First-principles data

Calculations on scission of SiClI₂* into SiI₂* and Cl* on the (011) face of PtSi terminated by Si (axes b < a < c) with r²SCAN+rVV10//rev-vdW-DF2 (remark: not checked against measurements; a bond is so stretched that an adsorbate may be little more than its pieces) yield a surface reaction energy ΔE, each adsorbate in its own cell of -0.18 eV.